Simulation summary

- α-cristobalite SiO2(101) slab with single (Q3) silanols at a coverage of 4.9 nm⁻², surface O atom (bonded to Si, and to In of the adsorbate; 0.1 Å above the adsorbate-free surface's top heavy atom; one of 2 alike) beside reacted In(NMe2)3 (turned into C6H20InN3 (with H2 from the slab, on O)), adsorbed at a surface density of 0.61 × 10¹⁴ per cm²: r2SCAN on r2SCAN+rVV10 geometries (remark: other products may be lower) Q_Bader of O (ground state) -1.50 e, Bader charge of O with the core hole (hole charge included) -0.85 e, initial-state O 1s CLS range over like atoms (max − min) 0.21 eV
- GaEt3 adsorbed on β-Si3N4(0001) with 6.0 NH2 and 6.0 NH per nm², undissociated, 0.67 molecules/nm²: RPBE-D3//r2SCAN+rVV10 (remark: not checked against measurements) adsorption energy, defined as E(adsorbate/surface) − E(surface) − E(free adsorbate) -1.09 eV
- amorphous HfO2 with 6.7 OH per nm², reaction [C6H6N]* + MoO2Cl2 → Cl* + [C6H6N]MoO2Cl at a full inhibitor layer of aniline (bound by aniline + OH* → C6H6N* + H2O; 4.2 per nm²), 1.19 nm² cell, gas at 10 Pa: transition-state theory on HSE06-D3(BJ)//r2SCAN+rVV10 (remark: not checked against measurements; an unconfirmed saddle; in the adsorbed product the ligand only bridges to the surface; one patch of a glass that a learned potential made; with estimated vibrations) log10 of the net rate per site in s⁻¹ at 250 °C, ignoring competing reactions -4.5, log10 of the net rate per site in s⁻¹ at 400 °C, ignoring competing reactions -4.0, log10 of the net rate per site in s⁻¹ at 550 °C, ignoring competing reactions -3.6
- perovskite cell of 8 SrTiO3 units with 6 of its strontium atoms replaced by barium, one quasirandom arrangement, vanishing stress tensor, sp. gr. Cm: r2SCAN+rVV10 (remark: not checked against measurements) effective coordination number of Sr 11.8, maximum Sr displacement from the ideal position 0.12 Å, average bond length at the Ti sites 1.955 Å, smallest nearest-neighbor distance around Ti 1.869 Å, effective coordination number of Ti 5.4, maximum Ti displacement from the ideal position 0.19 Å
- wz-GaN with a cation-site La concentration of 33.3%, (0001) growth plane, +3% biaxial strain, disorder represented by a single quasi-random Ga32La16N48 supercell: DFT-PBEsol (remark: not checked against measurements) k_t² 4.3 %
- clean W(110) surface, reaction HfI4 → HfI3* + I* at a full inhibitor layer of aniline (bound by aniline → C6H6N* + ½ H2; 2.0 per nm²), less one molecule per cell,, A = 1.48 nm², P = 10 Pa: transition-state theory on optB88-vdW//r2SCAN+rVV10 (remark: not checked against measurements; from a constrained structure, not a true saddle; the product can fall back, so it assumes a further step that takes 1 s; with estimated vibrations) log10 of the net rate per site in s⁻¹ at 150 °C, ignoring competing reactions 2.0, log10 of the net rate per site in s⁻¹ at 250 °C, ignoring competing reactions 1.8, log10 of the net rate per site in s⁻¹ at 350 °C, ignoring competing reactions 1.6
- O-site N dopant in amorphous InGaZnO (In/Ga/Zn = 1/2/1), on O site, pre-defect bond distances to Ga/Zn/In = 1.85/1.94/2.27 Å: HISS (remark: a learned potential made the glass; not checked against measurements, and a related check on crystals missed; a single hole may be bound too weakly; one site in one model) effective correlation energy U_eff 1.47 eV
- SrPt2As2 (space group P2_1/c, #14), r2SCAN-relaxed structure, b < c < a: r2SCAN + Boltzmann transport with a constant mean free path (remark: this method missed its lab check; a component's sign depends on the scattering that is assumed; the bands' parts of the mean Hall coefficient nearly cancel, so unequal scattering could change even its sign; so anisotropic that a polycrystal's value can lie far from the mean) directionally averaged low-field Hall coefficient R_0 at T = 295 K 0.571 ×10⁻¹⁰ m³/C
- Mo(CH3NCH2)(N(CH3)2) adsorbed on Mo/N-terminated β-Mo2N(001): rev-vdW-DF2 (remark: this method missed its lab check) formation energy taking Mo(s), CH4(g), NH3(g) and H2(g) as the reference states 2.30 eV
- bare TiN(100), reaction AlMe2(OiPr) → AlMe(OiPr)* + Me* (AlMe2(OiPr) = isopropoxodimethylaluminium), 1.16 nm² cell, gas at 10 Pa: transition-state theory on rev-vdW-DF2//r2SCAN+rVV10 (remark: this method missed its lab check on sticking probabilities; with estimated vibrations) log10 of the first-order rate constant for reaction of the adsorbed species, in s⁻¹, at 250 °C -6.1
- rutile titanium dioxide (space group P4_2/mnm, #136), complex formed by Al incorporated on the Ti sublattice and an O monovacancy, charge 0, spin 1/2, about C1 symmetry, nucleus: Ti with 6 O at 1.99 to 2.08 Å, with the most spin: PBEsol on HSE06 geometries (remark: not checked against measurements) C_Q(⁴⁷Ti) 13.9 MHz
- gaseous Gd(C5H5)3, from the crystal with space group P21/c, 8 formula units per primitive cell, hypothetical packing copied from the Ho analogue: rev-vdW-DF2 magnitude of the molecular dipole 0.03 D, average Gd–C bond length 2.704 Å
- GaN(0001), with three F for every four top Ga atoms, etch step *GaF + HF(g) → *GaF-F + H (on 1 N) (HF splitting its H-F bond), initial d(N–Ga) = 1.95, 1.95, 1.95, 1.97 Å at one N site, 1.05 nm² supercell: rev-vdW-DF2//r2SCAN+rVV10 (remark: not checked against measurements; a higher saddle may lie on the way; a lower path may exist; the polar slab has an unscreened field; the saddle covers only a later part of the step) barrier height measured from the adsorbed state 1.39 eV, apparent activation barrier relative to the separated reactants 0.35 eV
- gas-phase dissociation P2 → P + P, parent molecule: diphosphorus: ωB97M-V//ωB97X-D3(BJ) (remark: not checked against measurements) dissociation energy at 0 K 5.10 eV
- gas-phase reaction TiF3Cl → TiF3 + Cl: a collision-limit estimate on ωB97M(2)//PBE0-D3(BJ) (remark: not checked against measurements) log10 of the upper limit to the high-pressure-limit rate constant (s⁻¹) at 200 °C -26.4, log10 of the upper limit to the high-pressure-limit rate constant (s⁻¹) at 300 °C -18.9, log10 of the upper limit to the high-pressure-limit rate constant (s⁻¹) at 400 °C -13.6
- N-for-O substitution in amorphous Ga-Zn oxide with 1 Ga to every 5 Zn, mean over 6 sites with 4 Zn around the defect's anion, Fermi level at the conduction band minimum, against ½N2 and ½O2: DFT-HSE06 (remark: a learned potential made the glass; not checked against measurements, and a related check on crystals missed) ΔE_f (charge -1) 3.55 eV
- the gas-phase dissociative electron attachment e⁻ + SiMe2(OSiMe3)2 → CH3Si(O)(CH3)OSi(CH3)3⁻ + SiMe3, parent molecule: octamethyltrisiloxane: ωB97M-V//ωB97X-D3(BJ) (remark: not checked against measurements) reaction threshold energy from thermochemistry at 0 K 2.71 eV
- gas-phase reaction Cu(acac)2 → Cu(acac) + acac, acac: acetylacetonato: PBE0-D3(BJ) (remark: not checked against measurements) bond dissociation enthalpy, ΔH_298 305.1 kJ mol⁻¹, reaction entropy at a temperature of 298 K and a pressure of 1 bar 205 J/(mol K)
- gas-phase ion-pair formation e⁻ + Rh(chd) → Rh⁻ + chd⁺ + e⁻, chd: 1,3-cyclohexadiene: CCSD(T)//ωB97X-D3(BJ) (remark: not checked against measurements; some of this molecule's thresholds have a large triples correction; an atom's spin-orbit lowering may be too small) reaction threshold energy from thermochemistry at 0 K 9.22 eV
- CH2CHCH on Ir(111): rev-vdW-DF2 minimum bond length from adsorbed-species carbon to surface iridium 2.02 Å, longest C-H bond length in the adsorbate 1.11 Å, longest C-C bond length in the adsorbate 1.49 Å
- an isolated pair of neutral Co and Pd atoms, lowest electronic state found, classical scattering by the repulsive part of the potential, by centre-of-mass energy: scalar-relativistic ωB97M-V (remark: not checked against measurements) cross section for momentum transfer at an energy of 100 eV 3.92 Å², cross section for momentum transfer at an energy of 300 eV 2.47 Å², cross section for momentum transfer at an energy of 1000 eV 1.39 Å², cross section for momentum transfer at an energy of 3000 eV 0.757 Å²
- dimerized Si(100)-(2×1) with one terminal Si-H bond per dimer atom, etch step (*Si)2(*SiH)SiF + HF(g) + H2O(g) → (*Si)2SiF2 + *SiH2 + H2O(g) (HF breaking the Si-Si dimer bond, with H2O as the proton's relay; biaxially strained by -2%), simulation cell of 1.14 nm²: transition-state theory on RPBE//r2SCAN+rVV10 (remark: r2SCAN+rVV10 missed its lab check on barriers) log10(k/s⁻¹) for barrier crossing from the adsorbed state at 25 °C -13.2, log10(k/s⁻¹) for barrier crossing from the adsorbed state at 250 °C -2.8
- gaseous Rh(hfac), name: (hexafluoroacetylacetonato)rhodium: ωB97X-D3(BJ) (remark: a ground state's spin is unsure) ZPVE 1.836 eV
- gas-phase dissociative electron attachment e⁻ + GaHMeCl → GaHMe⁻ + Cl: CCSD(T)//ωB97X-D3(BJ) (remark: not checked against measurements) reaction threshold energy from thermochemistry at 0 K 3.59 eV